DFT results

Pt3Co3FeMn (space group P4mm, No. 99) was studied in PBEsol, where its formation energy equals -0.08 eV per atom.